At the GGA-PBEsol level, rhombohedral Zn2Hg2SSe3 [R3m] shows a formation energy of -0.4 eV/atom. At the GGA-PBEsol level, Li2MgCl4 [Cmmm] shows a formation energy of -1.9 eV/atom.